DFT results

Crystal	Space group	Functional	Result	experimental value
InAl6P6As	R3m	r2SCAN	V/N 21.6 Å^3/atom	-
diniobium pentoxide	Pmmn	rVV10	mass density 4.374 g/cc; nearest-neighbor distance averaged over all atoms 1.876 Å; length of lattice vector a 3.854 Å; lattice parameter b 13.08 Å; cell length c 4.003 Å; mean Nb-site bond distance (CN = 5) 1.988 Å	Nb2O5 (phase not stated): density = 4.6 g/cm³ (given as specific gravity)
Br6 Cs1 Li1 Te1	P312	r2SCAN	average ε$_{∞}$ 3.306; long-wavelength index of refraction (isotropic average) 1.818; birefringence n$_{∥}$ − n$_{⊥}$ relative to the optic axis -0.183	-
Al1 Ga3 S1 Se2 Te1	Pm	r2SCAN+D3(BJ)	calculated E$_{g}$ 1.19 eV	-